polar orthorhombic HfO₂ (space group 29) with cation-site Nd at 12.5% and compensating O vacancies on 3.12% of the O sublattice (stress-free, one quasi-random Hf28Nd4O62 cell, uniform polarization reversal with oxygen crossing the cation planes, through Pbcm) was studied in r²SCAN (remark: the same calculation in r2SCAN+rVV10 missed its lab check; the polar phase is strongly distorted; includes an atom's hop to another site; real films switch at far lower fields), where its forward intrinsic coercive field (maximum-slope estimate from the switching path) equals 16.8 MV/cm and its Ec,int from the path's maximum slope, backward direction equals 18.4 MV/cm.
Within PBEsol on HSE06 geometries, Zn on Ga's site in beta-Ga2O3 (C2/m) (charge +1, spin 1, on the Ga site with 4 O at a mean 1.84 Å, about Cs symmetry, nucleus: Ga with 6 O at 1.93 to 2.09 Å, 3.36 Å from the atom with the most spin, mean of 2 alike) is found to have a ⁶⁹Ga quadrupolar coupling constant CQ of -14.5 MHz and a spin density integrated over the atom's Voronoi cell of -0.002 electrons.
A surface O atom (bonded to H and 2 Zn; accepting an H bond from O; 0.3 Å above the adsorbate-free surface's top heavy atom) beside reacted acetylacetone (enol) (split into C5H7O2 (on Zn) and H (on O)) on hydroxylated wurtzite ZnO(0001), with 5.6 bridging OH per nm² (coverage 0.92 per nm²) was studied in r²SCAN+rVV10 (remark: the slab has an unscreened polarization field; other products may be lower), where its O-H bond distance equals 0.96 Å, its d_min(O–Zn) equals 2.04 Å, its length of the longest oxygen–zinc bond equals 2.21 Å and its hydrogen-bond distance to the H of the donor O–H group equals 1.67 Å.
cubic AlRh (Pm3̄m) was studied in PBEsol + non-self-consistent spin-orbit coupling on rescaled r²SCAN geometries (remark: not checked against measurements), where its bulk ballistic conductance per unit area along [010] at room temperature equals 0.478 ×10¹⁵ S/m².
Within HSE06, amorphous indium gallium oxide (1:1 In:Ga) with one O replaced by F (at an O site originally bonded to Ga at 1.98 Å, Ga at 2.04 Å, In at 2.16 Å, In at 2.54 Å, Fermi level at the conduction band minimum, against ½F2 and ½O2) (remark: a learned potential made the glass; not checked against measurements; one site in one model) is found to have a defect formation energy, q = +1 of -0.76 eV and a defect formation energy, q = -1 of 0.85 eV.
The Sc–H complex (Sc_Ga–Hᵢ) in wurtzite GaN (P6₃mc) (charge +1, Cs symmetry, local vibrational mode: the 3rd highest of 5, a bend or wag of H across its bond to N) was studied in HSE06 at r²SCAN's lattice, where its ω_harm equals 973 cm-1.
Within DD-PBE0 on HSE06 geometries, an interstitial Ta atom in beta-N₄Si₃ (charge +2, spin 3/2, about S6 symmetry, nucleus: Ta with 6 N at 2.37 Å, part of the defect and with the most spin) is found to have a spin density integrated over the atom's Voronoi cell of 2.241 electrons.
An In atom (bonded to 5 O; 3.79 Å from the defect) at interstitial H (charge -1; as a hydroxyl; nearest metals Zn at 2.4 Å, In at 2.5 Å, In at 2.5 Å, In at 2.6 Å and Ga at 2.9 Å) in low-density amorphous structure of InGaZnO₄ at 5.53 grams per cubic centimetre was studied in r²SCAN (remark: not checked against measurements; a learned potential made the glass; it may ionize in a larger cell; metals trap two of the electrons, and in HSE06 such forms are almost never as stable as charge +1; without the cell's charged background, about 0.2 eV higher per unit of positive charge; with the core hole its sign may differ), where its In 1s binding energy shift without final-state effects, relative to the In average in the defect-free film equals -0.01 eV and its initial-state In 1s core-level shift (CLS) from the same atom's binding energy in the pristine structure equals 0.10 eV.
Within HSE06, a Ge dangling bond (backed by two Si and one Ge) near the interface of SiO2 on relaxed Si0.75Ge0.25(001) (1.4 Å into the Si0.75Ge0.25 from interface 1, total charge 0, reaction: Ge• + H2 → Ge-H + H) (remark: one path at one site in one model; the released atom ends up bonded, not free; an end point may not be fully relaxed; this method missed its lab check) is found to have a transition-state energy, ETS, with the bare neutral dangling bond and H₂ in the gas phase as the energy zero of 1.64 eV, an energy of the final state with respect to the neutral dangling bond plus free H₂ of 0.73 eV and a reaction energy from isolated reactants to isolated products of 1.50 eV.
Within HSE06, a regular C-C bond near the SiO₂/4H-SiC interface (polar faces, model 4) (1.1 Å into the 4H-SiC from interface 1, the Si face, (0001), of 4H-SiC against SiO2, at a site bonded to 1 C + 3 Si, Fermi level at the VBM of 4H-SiC) (remark: one site in one model; the defect moves or rebonds away from this site; not checked against measurements) is found to have a ΔEf for charge +2 relative to the neutral site as built of -0.19 eV and a ΔEf for charge +1 relative to the neutral site as built of 0.89 eV.
Within a collision-limit estimate on r²SCAN-D4//PBE0-D3(BJ), the gas-phase reaction Sn(SH)4 → Sn(SH)3 + SH (remark: not checked against measurements) is found to have an upper bound on log10(k∞/s⁻¹) at 200 °C of -11.4, an upper bound on log10(k∞/s⁻¹) at 300 °C of -6.3 and an upper bound on log10(k∞/s⁻¹) at 400 °C of -2.7.
Al(CH3CH(CH2)CH3)2(acac) adsorbed on Al/Ir-terminated IrAl(110) (acac: acetylacetonate) was studied in rev-vdW-DF2 (remark: this method missed its lab check), where its E_ads (negative if bound) equals -1.95 eV and its formation energy referenced to solid Al and gas-phase CH₄, H₂O and H₂ equals 6.60 eV.